* a-InGaZnO4 at a low density of 4.75 g/cm³, O atom (bonded to 1 In, 1 Ga and 2 Zn; 3.35 Å from the defect) at an O vacancy (charge 0; the missing O was bonded to 2 In and 1 Zn; nearest metals In at 1.8 Å, Zn at 2.2 Å, In at 2.5 Å, Ga at 3.3 Å and In at 3.6 Å): r²SCAN (remark: not checked against measurements; a learned potential made the glass; includes a lasting rearrangement of the glass; with the core hole its sign may differ) initial-state O 1s binding-energy shift (relative to its element's mean in the defect-free film) 0.39 eV, initial-state O 1s binding-energy shift (relative to the same atom without the defect) -0.15 eV